When manganese-site copper (next to 2 N) in Mn₆Ga₂CN in P4/mmm (with 16.7% copper) is calculated with PBE, the length of lattice vector a is 3.847 Å, the lattice parameter c is 7.582 Å, the avg. dopant–NN distance (2 neighbors) is 1.944 Å and the atomic volume change ΔΩ/Ω_0 is 2.989 %.